Computed values

r²SCAN shifted to the HSE06 gap + spin-orbit coupling run on KH₂At in P2₁/m finished: direct absorption edge (α = 1 μm⁻¹) = 3.78 eV, calculated E_onset − E_g = 0.02 eV, direct absorption edge (α = 10 μm⁻¹) = 4.21 eV, absorption coefficient at 589 nm from direct transitions = 0.00 per μm, ideal solar cell efficiency for a 0.5 μm thick absorber with direct absorption only = 0.3 %
r²SCAN+rVV10 shifted to the HSE06 gap run on NaCaBr₃ in R3̄ finished: direct absorption edge (α = 1 μm⁻¹) = 5.93 eV, calculated E_onset − E_g = 0.07 eV, direct absorption edge (α = 10 μm⁻¹) = 6.43 eV, absorption coefficient at 589 nm from direct transitions = 0.00 per μm, ideal solar cell efficiency for a 0.5 μm thick absorber with direct absorption only = 0.0 %